DFT results

crystal & symmetry & case & theory & ionization potential [eV] \\
\hline
rock-salt scandium nitride (110) surface & No. 225 & t$_{film}$ = 9.5 Å & DFT-PBEsol & 3.37 \\